5-layer stack of BN in Ab Bc Ca Ac Ca stacking, site order: bottom to top, uppercase = anion / rev-vdW-DF2 (remark: not checked against measurements; this method probably binds layers somewhat too strongly) / interlayer E_bind (per interface): 21.23 meV Å⁻²
5-layer GaS with AbbA BccB AbbA BccB AbbA stacking, site order: bottom to top, uppercase = anion / optB86b-vdW (remark: not checked against measurements; this method probably binds layers somewhat too strongly) / interlayer E_bind (per interface): 19.28 meV Å⁻²
bilayer of H-MoSeTe (Te-Mo-Se from the bottom) on H-MoSeTe (Se-Mo-Te from the bottom) sliding from AbA BaB to AbA CbC stacking, site order: bottom to top, uppercase = anion / rev-vdW-DF2 (remark: not checked against measurements; sensitive to the choice of valence shells) / interlayer adhesion energy in AbA BaB stacking: 24.19 meV Å⁻² / interlayer slip barrier from AbA BaB stacking: 51.05 meV per unit cell / energy barrier per unit area for sliding out of AbA BaB stacking: 5.073 meV Å⁻² / activation barrier Ea along the sliding path from AbA CbC stacking: 0.76 meV per unit cell / maximum interlayer shear stress for sliding out of AbA BaB stacking: 906 MPa
4-layer WSe2 with AbA BcB AbA BaB stacking, site order: bottom to top, uppercase = anion / rev-vdW-DF2 (remark: not checked against measurements; sensitive to the choice of valence shells) / interlayer E_bind (per interface): 22.66 meV Å⁻²
AbA–CaC–BcB–CaC–AbA–BcB-stacked 6-layer WS2, site order: bottom to top, uppercase = anion / r²SCAN+rVV10 (remark: not checked against measurements) / interlayer E_bind (per interface): 22.39 meV Å⁻²
6-layer stack of MoS2 in AbA BcB AbA BcB CaC AbA stacking, site order: bottom to top, uppercase = anion / optB86b-vdW (remark: not checked against measurements; this method probably binds layers somewhat too strongly) / interlayer E_bind (per interface): 25.23 meV Å⁻²